Calculated properties

HSE06 on r2SCAN geometries predicts that a Zn atom (bonded to 4 O; 3.71 Å from the defect) at an O vacancy (charge 0; the missing O was bonded to 3 In and 1 Zn; nearest metals In at 1.4 Å, In at 2.0 Å, In at 2.7 Å, Zn at 2.7 Å and Ga at 3.1 Å) in a-InGaZnO<sub>4</sub> obtained at a quenching rate of 3 K ps⁻¹ (remark: such values missed their lab check; a learned potential made the glass; it may ionize in a larger cell) has a quadrupole coupling C_Q of ⁶⁷Zn of 17.5 MHz.